formula	space group	system	method	remark	isotropic ³¹P hyperfine coupling a [MHz]	axial ³¹P hyperfine coupling b (A∥ = a + 2b) [MHz]
beta-Si3N4	-	P atom occupying a Si lattice site paired with a P atom occupying a Si lattice site, charge +1, spin 1/2, about C1 symmetry, nucleus: P with 4 N at 1.58 to 1.67 Å, part of the defect, 3.11 Å from the atom with the most spin	DD-PBE0 on HSE06 geometries	this charge is never the stable one; the isotropic part lacks core polarization	115	16.1
zinc-blende InP	F-43m	vacancy of In next to a vacancy of P, charge -1, spin 1/2, about C3v symmetry, nucleus: P with 4 In at 2.56 Å, 6.33 Å from the atom with the most spin, mean of 3 alike	DD-PBE0 on HSE06 geometries	this charge is never the stable one; the isotropic part lacks core polarization	17.4	2.45
zinc-blende GaP	#216	vacancy on the Ga sublattice paired with a vacancy on the P sublattice, charge -3, spin 1/2, about Cs symmetry, nucleus: P with 4 Ga at 2.36 to 2.37 Å, 6.03 Å from the atom with the most spin, mean of 2 alike	r2SCAN on HSE06 geometries	the isotropic part lacks core polarization	66.9	4.66
4H-SiC	-	P atom occupying a Si lattice site paired with a H interstitial defect, 4H polytype, charge +1, spin 1/2, on the hexagonal site of Si, about C3v symmetry, nucleus: P with 1 H at 1.75 Å and 3 C at 1.77 Å, part of the defect and with the most spin	PBEsol on HSE06 geometries	this charge is never the stable one; the isotropic part lacks core polarization; in a test radical the isotropic part was over 25% off the all-electron value	340	169
α-quartz SiO2	#154	P atom occupying an O lattice site, charge +1, spin 1, about C1 symmetry, nucleus: P with 2 Si at 2.21 to 2.23 Å, part of the defect and with the most spin	PBEsol on HSE06 geometries	the ground state is unsure; the isotropic part lacks core polarization; in a test radical the isotropic part was over 25% off the all-electron value	417	-137
alpha-Al2O3	R-3c	P on O's site, charge 0, spin 1/2, about C2 symmetry, nucleus: P with 4 Al at 2.12 to 2.24 Å, part of the defect and with the most spin	PBEsol on HSE06 geometries	the isotropic part lacks core polarization; in a test radical the isotropic part was over 25% off the all-electron value	116	253